Formula	Space group	Theory	Result
BaInRuZn<sub>2</sub>	P4/mmm	r2SCAN	colour CIELAB (L*) 68; colour CIELAB (a*) -1; colour CIELAB (b*) 8; colour CIELAB (C*) 8
Ag<sub>2</sub>NpS<sub>5</sub>Sr<sub>2</sub>	C2/m	r2SCAN	volume 24 Å³ per atom
Ca<sub>8</sub>LaPt<sub>6</sub>	R-3	r2SCAN	electrons per atom (filled shells, La 5d) 2.4; band centre from the Fermi level (filled shells, La 5d) -2.87 eV; electrons per atom (filled shells, La 4f) 0.2; band centre from the Fermi level (filled shells, La 4f) -2.62 eV; electrons per atom (filled shells, Pt 5d) 9.4; band centre from the Fermi level (filled shells, Pt 5d) -3.02 eV
PuPS4	P-1	r2SCAN+rVV10	hole mass within layers 17 m_e; hole density of states mass 11 m_e; effective density of valence states at 300 K 9.3e+20 per cm³; distance to the next valence band of its spin 0.01 eV; distance to the valence top of the other spin 1.05 eV